* first-order saddle point along the gas-phase abstraction path from ZnCl2 + CH3 to ZnCl + CH3Cl, doublet path: ωB97X-D3(BJ) magnitude of the imaginary frequency 478 cm-1, Zn-C distance (additional bond between the two reactants) 4.37 Å, Zn-C Mayer bond order (additional bond between the two reactants) 0.15, total Hirshfeld charge on the first reactant's atoms -0.08 e, net spin population on the first reactant's atoms 0.61
* first-order saddle point along the gas-phase abstraction path from SiH2(CH3)2 + OH to SiH(CH3)2 + H2O, doublet path: ωB97X-D3(BJ) magnitude of the imaginary frequency 122 cm-1, total Hirshfeld charge on the first reactant's atoms -0.02 e, net spin population on the first reactant's atoms 0.02
* MoO2Br2 + Zn(C2H5)2 → MoO2(C2H5)Br + Zn(C2H5)Br ligand-exchange transition state in the gas phase, singlet path: ωB97X-D3(BJ) magnitude of the imaginary frequency 100 cm-1, total Hirshfeld charge on the first reactant's atoms 0.00 e
* first-order saddle point along the gas-phase abstraction path from SiCl(CH3)3 + SiH3 to Si(CH3)3 + SiH3Cl, doublet path: ωB97X-D3(BJ) magnitude of the imaginary frequency 154 cm-1, Si-Si distance (additional bond between the two reactants) 2.55 Å, Si-Si Mayer bond order (additional bond between the two reactants) 0.56, total Hirshfeld charge on the first reactant's atoms 0.01 e, net spin population on the first reactant's atoms 0.62
* TS of the oxidative addition RhCl(PF3)2(g) + Si2H6(g) → Rh(SiH3)2Cl(PF3)2(g), singlet path: ωB97X-D3(BJ) magnitude of the imaginary frequency 160 cm-1, Rh-H distance (additional bond between the two reactants) 1.93 Å, Rh-H Mayer bond order (additional bond between the two reactants) 0.25, total Hirshfeld charge on the first reactant's atoms -0.01 e
* transition state (TS) of MoCl5(g) + cyclo[NHSiH2NHSiH2](g) → Mo(NHSiH2NHSiH2Cl)Cl4(g), doublet path; second reactant: a molecular model of a silazane ring of two Si; surface modeled: silicon nitride: ωB97X-D3(BJ) magnitude of the imaginary frequency 121 cm-1, total Hirshfeld charge on the first reactant's atoms 0.02 e, net spin population on the first reactant's atoms 1.00
* PtCl2(CO)2 + Si2H6 → Pt(SiH3)Cl(CO)2 + SiH3Cl silylation transition state in the gas phase, singlet path, step 1 of 2: ωB97X-D3(BJ) magnitude of the imaginary frequency 209 cm-1, Pt-Si distance (additional bond between the two reactants) 2.78 Å, Pt-Si Mayer bond order (additional bond between the two reactants) 0.17, total Hirshfeld charge on the first reactant's atoms 0.09 e
* transition state of the gas-phase silylation Nb(N(CH3)2)5 + SiH4 → Nb(N(CH3)2)4(SiH3) + HN(CH3)2, singlet path: ωB97X-D3(BJ) magnitude of the imaginary frequency 1412 cm-1, Nb-H distance (additional bond between the two reactants) 2.07 Å, Nb-H Mayer bond order (additional bond between the two reactants) 0.21, total Hirshfeld charge on the first reactant's atoms 0.15 e